[HSE06 on r2SCAN geometries] amorphous In-Zn oxide (In:Zn = 1:2), In atom (bonded to 6 O; 2.81 Å from the defect) at interstitial H (charge -1; as H on metal; nearest metals Zn at 1.7 Å, Zn at 2.0 Å, In at 2.0 Å, In at 2.8 Å and Zn at 3.3 Å) (remark: such values missed their lab check, which had only other elements; a learned potential made the glass; it may ionize in a larger cell; usually not the lowest form at this charge): C_Q (e²qQ/h) of ¹¹⁵In = -103 MHz